Simulation summary

formula; space group; system; method; result
Sc2GeTe4; C2/m; temperature: 300, carriers: electrons, doping: 19; r²SCAN; "AMSET peak σS² along the most favourable axis divided by σS² along the least favourable axis at equal n-type doping and 300 K 1.2; zT_max (n-type, 300 K, assumed κ_lat) 0.32; CBM deformation potential E_def 2.0 eV; high-frequency dielectric constant ε∞ used in the AMSET calculation 15.2"
CuAu-ordered GaAlN2; P-4m2; temperature: 300, carriers: electrons, doping: 19; r²SCAN; "AMSET peak σS² along the most favourable axis divided by σS² along the least favourable axis at equal n-type doping and 300 K 1.3; zT_max (n-type, 300 K, assumed κ_lat) 0.20; CBM deformation potential E_def 5.9 eV; high-frequency dielectric constant ε∞ used in the AMSET calculation 4.8; ε_static as supplied to AMSET 8.9; effective polar optical phonon energy 97 meV"